First-principles data

Compound, Space group, System, Method, Remark, Result
product complex of the gas-phase protolysis Ir(acac)(CO)2 + (CH3)3CNH2 → Ir((CH3)3CNH)(CO)2 + Hacac, -, "singlet; Hacac: acetylacetone (enol), acac: acetylacetonate", r2SCAN-D4//ωB97X-D3(BJ), not checked against measurements, enthalpy at 298 K relative to the separated reactants 71.1 kJ/mol
protonolysis channel of the gas-phase NbI5 + CH3CH(CH3)OH reaction leading to Nb(CH3CH(CH3)O)I4 + HI, -, -, ωB97X-D3(BJ), -, Nb-I distance (reacting bond in the first reactant) 2.60 Å; Nb-I Mayer bond order (reacting bond in the first reactant) 1.27; Hirshfeld charge on the Nb in the first reactant 0.46 e; H-O distance (reacting bond in the second reactant) 0.96 Å; H-O Mayer bond order (reacting bond in the second reactant) 0.98
CHF3 on hydroxylated monoclinic HfO2(001) with 7.6 bridging OH per nm², -, "coverage 0.95 × 10¹⁴ cm⁻², molecular state", ωB97M-V//r2SCAN+rVV10, not checked against measurements, adsorption energy (negative if bound) -0.49 eV
"added Fe atom in organosilicate glass (SiCOH), methyl-to-silicon ratio 2:3", -, "total charge -1, E_F halfway between the band edges, sample mean over cells with the metal at each cell's lowest-energy site", HSE06 on r2SCAN geometries, not checked against measurements; the glass is a bond-switching model, solution energy (against a free Fe atom) 1.68 eV
clean surface of InGaZnO4 in the amorphous phase, -, "Cl atom (bonded to Ta; Cl-Ta 2.32 Å) of intact adsorbed TaCl5, coverage = 0.86/nm2", HSE06 ΔSCF on r2SCAN+rVV10 geometries, "not checked against measurements; one small patch, and a learned potential made the glass; partly dissociated, with a bond stretched by over 18%; a bond of the surface opens", "core-level Cl 2p3/2 binding-energy shift (relative to Cl bonded to Ta in gaseous TaCl5, a mean over 5 such atoms) -1.39 eV"
Ta4N3, "I4/mmm, No. 139", "substitutional Rh impurity at the Ta site, ordered-vacancy NaCl-type structure, most stable of the symmetry-inequivalent sites", optB86b-vdW on r2SCAN geometries, not checked against measurements, solution energy (against bulk Rh and bulk Ta) 1.97 eV
gallium arsenide (GaAs), -, "substitutional S impurity at the As site complexed with a Ga-on-As antisite, charge 0, spin 1/2, about C1 symmetry, nucleus: S with 4 Ga at 2.43 to 2.52 Å, part of the defect, 4.06 Å from the atom with the most spin", PBEsol on HSE06 geometries, sensitive to the k-mesh, quadrupole coupling eQVzz/h of ³³S 4.70 MHz; net spin on the atom (in its Voronoi cell) 0.001 electrons
gas-phase reaction CuI + H2O2 → Cu(OOH) + HI, -, -, CCSD(T)//ωB97X-D3(BJ), the same calculation in ωB97M-V missed its lab check on transition metals' reaction enthalpies, reaction enthalpy at 298 K 155.0 kJ/mol
clean (001)-oriented C54 TiSi2 surface, -, "C atom (bonded to 3 H and C; one of 4 alike) of intact adsorbed Si(OEt)4, coverage = 0.64/nm2", r2SCAN on r2SCAN+rVV10 geometries, "the thin slab distorts; the surface is metastable, as it has a lower form", "Bader charge of C (ground state) 0.08 e; Bader charge of C (with the core hole, counting its charge) -1.10 e; adsorbate's gain of Bader electrons with the core hole (which overstates the charge transfer) 0.42; range of the initial-state C 1s shifts over the like atoms (highest less lowest) 0.17 eV"
reaction Ni(acac)2(g) + Si2H6(g) → Ni(s) + 2 SiH3OC(CH3)(CHC(CH3)(O))(g), -, acac: acetylacetonate, ωB97M-V with measured sublimation enthalpies, this method missed its lab check, reaction enthalpy at 298 K -1.39 eV
amorphous In-Ga-Zn-O (In:Ga:Zn = 3:2:1), -, "O atom (bonded to 2 In, 1 Ga and 1 Zn; 2.72 Å from the defect) at interstitial H (charge -1; as H on metal; nearest metals In at 1.8 Å, In at 1.9 Å, Ga at 2.9 Å, Ga at 3.0 Å and Ga at 3.1 Å)", LAK on r2SCAN geometries, such values missed their lab check; a learned potential made the glass; usually not the lowest form at this charge; includes a lasting rearrangement of the glass, quadrupole coupling C_Q of ¹⁷O -2.57 MHz
amorphous In-Ga-Zn-O (In:Ga:Zn = 1:4:1), -, "O atom (bonded to 1 In, 2 Ga and 1 Zn; 2.58 Å from the defect) at an O vacancy holding one H (charge +1; as H on metal; the missing O was bonded to 1 In, 2 Ga and 1 Zn; nearest metals Ga at 1.8 Å, Zn at 2.1 Å, Ga at 2.3 Å, In at 2.4 Å and Ga at 3.5 Å)", HSE06 on r2SCAN geometries, such values missed their lab check; a learned potential made the glass, quadrupole coupling C_Q of ¹⁷O -2.88 MHz
"β-Si3N4(0001) surface with OH and NH densities of 6.0 and 6.0 per nm², after 4.0 HCl per nm² were adsorbed", -, "removal of one surface atom as NH3(g), 1.50 nm² slab cell", RPBE//r2SCAN+rVV10, "not checked against measurements; a rebuilt layer, which a real surface needn't reach; an upper bound; the starting surface has a lower form", "removal energy (at the easiest site found, with any ligands taken from the surface) 1.25 eV"
an N vacancy with added H near the interface of HfO2 on GaN(0001), -, "1.5 Å into the GaN from interface 1, the Ga face, (0001), of GaN against HfO2", HISS, one site in one model; includes a wider rearrangement of the stack; its depth differs with its charge; not checked against measurements, binding energy (positive if bound) relative to a free H atom (charge 0 before and after) 2.87 eV; binding energy (positive if bound) relative to a free H atom (charge -1 before and after) 2.02 eV; binding energy (positive if bound) relative to a free H atom (charge -2 before and after) 2.66 eV
gas-phase protolysis Ni(CH2CHCH2)Cp + CH3SH → Ni(CH2CHCH2)(CH3S) + CpH, -, -, ωB97M-V//ωB97X-D3(BJ), this method missed its lab check on transition metals' reaction enthalpies, reaction enthalpy at 298 K 80.2 kJ/mol; Gibbs energy of reaction at 100 °C and 1 bar 78.1 kJ/mol; Gibbs energy of reaction at 200 °C and 1 bar 77.4 kJ/mol; Gibbs energy of reaction at 300 °C and 1 bar 76.7 kJ/mol; Gibbs energy of reaction at 400 °C and 1 bar 76.0 kJ/mol
amorphous gallium zinc oxide with an atomic Ga:Zn ratio of 5:1, -, "Zn atom (bonded to 5 O; 3.84 Å from the defect) at an O vacancy (charge 0; the missing O was bonded to 3 Ga; nearest metals Ga at 1.5 Å, Ga at 1.6 Å, Ga at 2.8 Å, Ga at 3.1 Å and Ga at 3.7 Å)", r2SCAN, not checked against measurements; a learned potential made the glass; with the core hole its sign may differ, initial-state Zn 1s binding-energy shift (relative to its element's mean in the defect-free film) -0.23 eV; initial-state Zn 1s binding-energy shift (relative to the same atom without the defect) -0.11 eV